Calculated properties

Sr2Pd4Sn3Sb (space group P-4m2, tetragonal) | DFT-r2SCAN | real dielectric function ε_1(633 nm): -9.4 | imaginary relative permittivity (2nk) at 633 nm: 9.7